Simulation summary

Si5C2N4 [P31m], (21-30) surface; r2SCAN meta-GGA (remark: may be polar); surface energy σ: 3.05 J/m2
MgZnSb$_4$(311) surface [F222]; r2SCAN+rVV10 (remark: may be polar); surface energy σ: 0.55 J/m2
HfTiN$_2$(100) surface [I4$_1$/amd]; DFT (PBEsol); surface energy σ: 1.55 J/m2
KInSb$_4$(001) surface [Pnma]; r2SCAN meta-GGA (remark: may be polar); surface energy σ: 0.41 J/m2
HgBeTe2 [Pna21], (210) surface; r2SCAN+rVV10; surface energy σ: 0.34 J/m2
Cu$_3$Se$_4$(01-12) surface [P-3m1]; r2SCAN+rVV10; surface energy σ: 0.29 J/m2
Y$_4$BiO$_4$Te(103) surface [P4/mmm]; r2SCAN meta-GGA; surface energy σ: 0.83 J/m2
BaSnGe(010) surface [Pnma]; r2SCAN meta-GGA; surface energy σ: 0.43 J/m2
Cs$_2$RbO(01-12) surface [P-3m1]; r2SCAN+rVV10; surface energy σ: 0.10 J/m2
WMoTc2 [Fm-3m], (311) surface; r2SCAN meta-GGA; surface energy σ: 3.00 J/m2
Ca$_3$Ag$_4$I$_{10}$(011) surface [P-1]; r2SCAN meta-GGA; surface energy σ: 0.16 J/m2
Ir$_2$As(110) surface [Fm-3m]; r2SCAN meta-GGA; surface energy σ: 1.79 J/m2
NF$_3$(10-10) surface [R3m]; r2SCAN+rVV10; surface energy σ: 0.07 J/m2
Ga$_2$AlN$_3$(100) surface [Imm2]; r2SCAN meta-GGA; surface energy σ: 2.20 J/m2
Nd$_3$ScBi$_5$(10-10) surface [P6$_3$/mcm]; r2SCAN+rVV10; surface energy σ: 0.67 J/m2
Y2NiRh [Fm-3m], (211) surface, no spin; DFT (PBEsol); surface energy σ: 1.33 J/m2
Y$_2$WO$_6$(21-1) surface [P2/c]; r2SCAN+rVV10; surface energy σ: 1.20 J/m2
half-Heusler YPtSb(210) surface; r2SCAN meta-GGA; surface energy σ: 1.30 J/m2
Ni$_8$BeGe$_3$(001) surface [Pm], spin-unpolarized; r2SCAN meta-GGA; surface energy σ: 1.69 J/m2
Cu$_2$Mg$_2$Hg$_3$CdGa$_2$Te$_{10}$(130) surface [C2]; r2SCAN+rVV10 (remark: perhaps lowered by a distortion); surface energy σ: 0.52 J/m2
Na$_{11}$LiAl$_4$F$_{24}$(02-21) surface [R-3]; r2SCAN meta-GGA (remark: perhaps lowered by a distortion); surface energy σ: 0.75 J/m2
alpha-PbO2-type GeO$_2$(021) surface; r2SCAN meta-GGA; surface energy σ: 1.29 J/m2
SrCa$_3$Al$_2$Ge$_2$O$_{12}$(10-17) surface [R3m]; r2SCAN+rVV10; surface energy σ: 1.35 J/m2
TlNbI$_3$Br$_2$Cl(121) surface [P1]; r2SCAN+rVV10; surface energy σ: 0.16 J/m2
YHfN$_2$Cl(0001) surface [P3m1]; r2SCAN meta-GGA (remark: may be polar); surface energy σ: 0.40 J/m2
TaSb$_2$(20-1) surface [C2/m]; r2SCAN meta-GGA; surface energy σ: 0.80 J/m2
NaGeN(10-13) surface [P6$_3$mc]; r2SCAN meta-GGA (remark: may be polar); surface energy σ: 0.89 J/m2
Ag$_2$CuAsSe$_4$(103) surface [I-4]; r2SCAN+rVV10; surface energy σ: 0.47 J/m2
Cu$_3$AuO$_2$(211) surface [I4$_1$32]; r2SCAN+U (remark: may be polar); surface energy σ: 0.95 J/m2
MgHgZn2S4 [I-42m], (110) surface; r2SCAN meta-GGA; surface energy σ: 0.49 J/m2
TaCoNiB2 [I-4m2, no. 119], (110) face, without spin polarization; r2SCAN meta-GGA; surface energy σ: 3.22 J/m2
CdBe5Se6 [Cm], (010) surface; r2SCAN meta-GGA; surface energy σ: 0.48 J/m2